CaTiO3 (space group Cmcm) by GW (G0W0@r2SCAN) → calculated minimum direct band gap 3.99 eV, quasiparticle renormalization factor Z at the VBM 0.74, Z<sub>CBM</sub> 0.75 [lab value: CaTiO3 (orthorhombic perovskite, Pnma): smallest direct gap 3.5 eV (Gamma-Gamma, approximate)]
NaBaUCl<sub>6</sub> (space group P-31c) by hybrid DFT (HSE06) → calculated minimum direct band gap 3.35 eV
LiGd(CO3)2 (space group C2/c) by hybrid DFT (HSE06) → calculated minimum direct band gap 6.93 eV
K<sub>2</sub>LiGaBi<sub>2</sub> (space group Ibam) by r2SCAN+rVV10 → calculated minimum direct band gap 0.38 eV, calculated band gap with SOC 0.00 eV